ZrNb₄AlN₆ in P3m1
functional: PBEsol
density of electronic states g(E) within roughly 0.4 eV on either side of the Fermi level: 0.366 states/eV per atom

VNbO₄ in P2₁/c
functional: PBE
density of electronic states g(E) within roughly 0.4 eV on either side of the Fermi level: 0.542 states/eV per atom
spin polarization near E_F: 90.16 %
maximum atom-resolved spin moment: 1.702 Bohr magnetons

WMoTe₄ in P2₁/m, +2.25% [100]/[010] shear strain
functional: optB88-vdW
density of electronic states g(E) within roughly 0.4 eV on either side of the Fermi level: 0.328 states/eV per atom

Ga₃Al₃N₄Sb₂ in P3m1, pressure: 2 GPa
functional: rev-vdW-DF2
remark: doubtful: the average over energy may be far from the value at the Fermi level itself, and can even change the other way
density of electronic states g(E) within roughly 0.4 eV on either side of the Fermi level: 0.217 states/eV per atom

WMo₂ReS₈ in Pmm2, uniaxial strain ε = -2.4% along [010]
functional: PBE
density of electronic states g(E) within roughly 0.4 eV on either side of the Fermi level: 0.244 states/eV per atom

Ru₂TiAl₃ in Pmmm
functional: rev-vdW-DF2
density of electronic states g(E) within roughly 0.4 eV on either side of the Fermi level: 0.585 states/eV per atom

Ca2TaO4 in Cmce, on the lattice of Ca2RuO4
functional: LDA
density of electronic states g(E) within roughly 0.4 eV on either side of the Fermi level: 0.300 states/eV per atom

NbWO₄ in Pmn2₁, +4.5% [100]/[001] shear strain
functional: PBEsol
density of electronic states g(E) within roughly 0.4 eV on either side of the Fermi level: 0.417 states/eV per atom
energy difference ΔE with respect to the unstrained lattice: 8.312 meV/atom
τ: 5.215 GPa